Computed values

PBEsol gives Ag₆Au₂Sb (space group Immm, orthorhombic) a lowest zone-center optical phonon frequency (negative if imaginary) of 54.03 cm^-1.